Calculated properties

| Crystal | Space group | System | Theory | Remark | Substitutional energy [eV] |
|---|---|---|---|---|---|
| hafnium tantalum niobium carbide (Hf₃Ta₄NbC₈) | Cm | P-on-C substitution (site 2 of 8), 1 of 24 replaced | BEEF-vdW | doubtful: it includes the strain energy of another functional's geometry | 1.20 |
| RbScGeBr₆ | P312 | Ti-on-Sc substitution, 1 of 6 replaced | r2SCAN meta-GGA | doubtful | 2.19 |